DFT results

According to PBEsol, VNi2 (space group Immm) (on the lattice of MoNi2) has an electron-phonon coupling strength λ of 0.457 and a 300 K electron mean free path of 3.981 nm.
At the r2SCAN level, IrRh3 (space group Cmmm) shows an electron-phonon coupling strength λ of 0.433 and a 300 K electron mean free path of 6.751 nm.